We ran r2SCAN ΔSCF on HSE06 geometries on a Si atom (bonded to 1 O at 1.64 Å and 3 Si at 2.30 to 2.37 Å; bonded to the added O; 0.8 Å into the Si from the interface) at a Si dangling bond (backed by three Si, a centre of the Pb family) with added OH (charge 0; 0.3 Å into the Si from the interface) in a stack of SiO2 on Si(001) (model 3) (remark: atoms' shifts narrowly missed their lab check; one small model of the interface; includes a wider rearrangement of the stack; atoms move off their sites; the frozen core made Si's shifts 12% too large in test molecules) and found that its Si 2p core-level shift relative to the same atom in the defect-free structure is 0.55 eV.